Computed values

When LuB$_6$O$_{12}$H$_3$ [No. 161] is calculated with r2SCAN, the in-plane (ab) electron effective mass is 0.67 m_e and the conduction-band effective mass along c is 0.80 m_e. When Ag$_5$PS$_4$Br$_2$ [No. 38] is calculated with r2SCAN, the electron mass parallel to the b-axis is 0.20 m_e, the conduction-band effective mass along c is 0.27 m_e and the electron effective mass along [100] is 0.31 m_e. We ran r2SCAN on K$_3$AgF$_4$ (potassium silver fluoride) [No. 139] and found that its in-plane (ab) electron effective mass is 0.61 m_e and its conduction-band effective mass along c is 0.62 m_e. We ran r2SCAN on BaAg(SO4)2 [C2/m] and found that its electron mass parallel to the b-axis is 2.3 m_e and its effective electron mass at 8° to the [101] direction is 26 m_e. We ran r2SCAN+rVV10 on C$_{16}$H$_{16}$ClN$_3$O$_4$ [No. 2] and found that its effective electron mass at 22° to the [111] direction is 26 m_e. When NiB4O7 [P6522] is calculated with r2SCAN+U, the in-plane (ab) electron effective mass is 2.2 m_e. When Pr$_2$TiO$_5$ (praseodymium titanium oxide) [No. 62] is calculated with r2SCAN, the electron mass parallel to the b-axis is 1.7 m_e and the conduction-band effective mass along c is 2.1 m_e. We ran r2SCAN+rVV10 on YInI$_6$ (yttrium indium iodide) [No. 5] and found that its electron effective mass m* along a direction tilted 7° from the reciprocal axis a* is 1.0 m_e, its electron mass parallel to the b-axis is 1.7 m_e and its electron effective mass m$_e$* at 7° from c is 2.4 m_e. We ran r2SCAN on YPdScSe$_3$ (yttrium palladium scandium selenide) [No. 63] and found that its electron effective mass along [100] is 0.35 m_e, its conduction-band effective mass along c is 0.70 m_e and its electron mass parallel to the b-axis is 4.0 m_e. When Rb$_2$Na$_2$OsO$_6$ (rubidium sodium osmium oxide) [No. 12] is calculated with r2SCAN, the electron effective mass along [100] is 1.4 m_e, the electron mass parallel to the b-axis is 1.6 m_e and the conduction-band effective mass normal to the (001) plane is 2.8 m_e. When Ca3Sb2 [Pnma] is calculated with r2SCAN+rVV10, the electron mass parallel to the b-axis is 0.75 m_e and the electron effective mass along [100] is 1.0 m_e. We ran r2SCAN+rVV10 on C$_{10}$H$_9$BrCuNS [No. 2] and found that its m$_e$* (15° from [100]) is 5.2 m_e, its effective electron mass at 9° to the [111] direction is 13 m_e and its effective electron mass at 23° to the [11−1] direction is 19 m_e. We ran r2SCAN on Cs$_3$PdH$_7$ (cesium palladium hydride) [No. 127] and found that its in-plane (ab) electron effective mass is 0.55 m_e and its conduction-band effective mass along c is 2.3 m_e. When Li$_4$CoSnO$_6$ (lithium cobalt tin oxide) [No. 5] is calculated with r2SCAN+U, the electron mass parallel to the b-axis is 7.6 m_e, the effective electron mass at 9° to the [10−1] direction is 15 m_e and the effective electron mass at 9° to the [101] direction is 18 m_e. We ran r2SCAN+rVV10 on C$_{18}$H$_{34}$Ge$_4$S$_2$ [No. 2] and found that its electron effective mass along [100] is 2.2 m_e and its electron effective mass at 6° from the normal to the ac plane is 12 m_e. When CsK$_2$Br$_3$ (cesium potassium bromide) [No. 164] is calculated with r2SCAN+rVV10, the in-plane (ab) electron effective mass is 0.39 m_e and the conduction-band effective mass along c is 0.40 m_e. When Cr$_3$Na$_3$SiS$_8$ [No. 166] is calculated with r2SCAN, the in-plane (ab) electron effective mass is 0.66 m_e and the conduction-band effective mass along c is 3.0 m_e. When C14H9CuN6S [P-1] is calculated with r2SCAN+rVV10, the electron effective mass at 17° from the normal to the ac plane is 1.7 m_e and the m$_e$* (17° from [100]) is 2.4 m_e. When Cs3BaCd2Cl9 [P-3m1] is calculated with r2SCAN+rVV10, the in-plane (ab) electron effective mass is 0.36 m_e and the conduction-band effective mass along c is 0.62 m_e. When YCu$_3$O$_6$H$_6$Cl$_3$ [No. 164] is calculated with r2SCAN, the in-plane (ab) electron effective mass is 17 m_e. When Mn$_3$FeNb$_8$O$_{24}$ (manganese iron niobium oxide) [No. 3] is calculated with r2SCAN+U, the electron mass parallel to the b-axis is 5.2 m_e, the electron effective mass along [100] is 11 m_e and the conduction-band effective mass along c is 16 m_e. When NbRbOBr$_2$Cl$_2$ [No. 5] is calculated with r2SCAN+rVV10, the electron effective mass m$_e$* at 9° from the (001) normal is 1.1 m_e, the electron mass parallel to the b-axis is 5.9 m_e and the m$_e$* (9° from [100]) is 12 m_e. When Ra$_4$TeSe$_3$ [No. 47] is calculated with r2SCAN+rVV10, the electron mass parallel to the b-axis is 0.41 m_e, the electron effective mass along [100] is 0.45 m_e and the conduction-band effective mass along c is 0.45 m_e. We ran r2SCAN on bismuth niobate [No. 15] and found that its m$_e$* (11° from [100]) is 1.2 m_e, its electron effective mass m$_e$* at 11° from the (001) normal is 1.4 m_e and its electron mass parallel to the b-axis is 2.5 m_e.